Computed values

* FrScSe2 (P63/mmc): DFT-PBEsol compression modulus 42 GPa
* Ru3Cu2Al5 (P2/m): DFT-PBEsol formation energy per atom -0.56 eV atom⁻¹
* V5Au (Cmmm), Pd at the Au position (Pd_Au), 1 in 4: TM DOS near E_F (about ±0.4 eV) 1.026 states/eV per atom
* In3Al2P3Sb2 (Cm): PBEsol+D3(BJ) conduction-band effective mass 0.06 m0
* Ti2NiP(100) slab (P2_1/m), 9.1 Å film: N12 WF 3.91 eV
* TlAlPo2 (I4/mcm), (101) surface, 5.4 Å film: DFT-r2SCAN calculated minimum direct band gap 1.470 eV
* CsMnInCl6 (P312): r²SCAN+rVV10 maximum spin magnetic moment on a single atom 4.585 Bohr magnetons
* CuZnBi, Ge at the Bi position (Ge_Bi) in a sheet, 1 in 8: DFT-r2SCAN (remark: doubtful) WF 4.04 eV
* BaIr2Sn2 (I4/mmm): DFT-PBEsol DOS near E_F (about ±0.4 eV) 0.394 states/eV per atom
* Nb2VAu (P4/mmm), Ta at the Nb position (Ta_Nb), 25% Ta: DFT-HSE06 DOS near E_F (about ±0.4 eV) 0.699 states/eV per atom
* Mg2Au4AgAl(11-20) slab (R-3m), 4.5 Å film: DFT-r2SCAN ⟨d_NN⟩ 2.677 Å, film thickness t from the outermost nuclear positions 2.501 Å, separation of the closest pair of atoms 2.594 Å
* Tl4ZrTe4(110) slab (C2/m), 8.1 Å film: r²SCAN+rVV10 calculated bandgap energy 1.14 eV